Simulation summary

A (010)-oriented surface of MgZn2O3 in Imm2, orthorhombic (14.7 Å thick film) was studied in DFT-PBE, where its conduction band minimum below the vacuum level equals 4.53 eV.
YScTa2O8 in P2, monoclinic was studied in DFT-PBE (remark: doubtful), where its hole eff. mass (directional harmonic avg.) equals 2.778 m₀.
Within DFT-PBEsol, Hf3Si3N8 in R3 is found to have a hole eff. mass (directional harmonic avg.) of 1.504 m₀.
Within PBE+D3(BJ), a sheet of BiSb3Te6 in Cm (1 layer) is found to have a cleavage energy E_cl of 0.46 J/m2.
A neutral Ge interstitial in SnGe6Si in P3m1 (32-atom cell) was studied in DFT (LDA), where its DOS within ~0.4 eV of E_F equals 0.153 states/eV per atom.
A (010)-oriented surface of Zr2GaBi in Amm2, orthorhombic (5.9 Å thick film) was studied in DFT-PBE, where its work function equals 3.79 eV.
A substitutional S impurity at the N site in WC-type NbN (x_S = 25%) was studied in LAK, where its DOS within ~0.4 eV of E_F equals 0.234 states/eV per atom.
Within PET-OMat-S (machine-learned potential), a neutral P vacancy (next to 4 Al) in GaAl4P5 in I-4 (30-atom cell, from the pure elements) is found to have a formation energy E_f of 3.82 eV.
ordered W0.5Mo0.5S2 in Cm, monoclinic was studied in PBE+D3(BJ), where its atomic volume equals 17.3 A^3/atom.
Within DFT-PBE, a (110)-oriented surface of ScYN2 in P4/mmm, tetragonal (4.7 Å thick film) is found to have a calculated band-gap energy of 0.41 eV.
Within DFT-PBE, a (101)-oriented surface of L10 NiCu in P4/mmm, tetragonal (6.0 Å thick film) is found to have a work function of 5.03 eV.
Within DFT (LDA), a neutral Cu-on-Ag antisite defect in Mg2Cu3Ag in R-3m, rhombohedral (24 atoms per supercell) is found to have a DOS within ~0.4 eV of E_F of 0.373 states/eV per atom.
Within DFT-PBE, ordered TaAs0.5P0.5 in Imm2, orthorhombic is found to have a Voigt–Reuss–Hill shear modulus of 106.2 GPa and a modulus of elasticity (Hill average) of 268.6 GPa.
An atomically thin sheet of GaTe in R3m, rhombohedral (layer count 1) was studied in PBE+D3(BJ), where its CBM effective mass equals 0.28 m₀.
The (11-20) surface of Ga2AlSbAs2 in P3m1 (8.2 Å film) was studied in DFT-r2SCAN, where its ionization potential equals 5.14 eV.
ordered Cs1.5K0.5PdCl4 in Fmmm, orthorhombic was studied in PET-OMAD-S (machine-learned potential), where its Voigt–Reuss–Hill shear modulus equals 7.07 GPa, its modulus of elasticity (Hill average) equals 17.66 GPa, its maximum zone-centre vibrational frequency of the computational cell equals 327.9 cm⁻¹, its mixing energy relative to Cs2PdCl4 and K2PdCl4 in the P4/mmm structure equals 4.987 meV atom⁻¹, its ν_H equals 0.248 and its longitudinal acoustic velocity (polycrystalline average) equals 2.552 km s⁻¹.